First-principles data

At the HSE06 hybrid DFT level, Sr on the Ga site in Sr3Ga4O9 [P-1, triclinic] (site 2i at 0.25 0.75 0.44) shows an acceptor level (-1/0) above E_v of 1.98 eV and an acceptor level (-1/0) below E_c of 2.71 eV.